Computed values

Task: estimate the LDA result for the Co-decorated Σ3(111)/[11̄0] coherent twin GB in fcc-Ir (substitutional solute on the Ir site, 3.12 atoms nm⁻²).
Answer: Co dopant magnetic moment 1.30 μB